Calculated properties

We ran r2SCAN meta-GGA on BeSe (space group P42/mnm) and found that its static permittivity is 7.
We ran r2SCAN meta-GGA on BaAs₂P (space group C2/m, monoclinic) (remark: without LO-TO splitting) and found that its top optical phonon is 422 cm⁻¹.
We ran MACE-MPA-0 (machine-learned potential) on MgZn5S4Se2 (space group P3m1) and found that its volume is 22 Å³ per atom.
We ran CHGNet 0.3.0 (machine-learned potential) on Heusler InCu₂Sc (space group Fm3̄m, cubic) and found that its lowest optical phonon at the zone centre (negative if imaginary) is 41.10 cm⁻¹.
We ran PET-OMAD-S (machine-learned potential) on In3Al2N5 (space group I-4m2) and found that its elastic constant C44 is 88.11 GPa, its Poisson's ratio (Hill average) is 0.311, its Vickers hardness (empirical estimate) is 10.16 GPa, its longitudinal speed of sound in a polycrystal is 6.484 km/s, its transverse speed of sound in a polycrystal is 3.394 km/s and its elastic Debye temperature is 476.9 K.
When Au₃AsTe₄ (space group I4̄2m, tetragonal) (+2.25% (001) biaxial strain) is calculated with GGA-PBEsol (remark: without LO-TO splitting), the top optical phonon is 168 cm⁻¹.
When Li2MgCdBiSb (space group Pmm2) (+1.8% shear strain between [001] and [100]) is calculated with HSE06 hybrid DFT, the calculated smallest direct gap is 0.906 eV, the energy relative to the unstrained cell is 0.726 meV/atom and the shear stress is 0.509 GPa.
We ran HSE03+SOC on NbLu₂NaO₆ (space group R3, rhombohedral) (remark: doubtful) and found that its hole mass (harmonic mean over directions) is 2.597 m_e.